{"formula": "CaO6SrTi2", "sg": "P4/mmm, No. 123", "xc": "r2SCAN", "cell volume per atom [Å³ per atom]": 12}
{"formula": "F14GeSiTl6", "sg": "Cmmm, No. 65", "xc": "PBEsol", "cell volume per atom [Å³ per atom]": 17}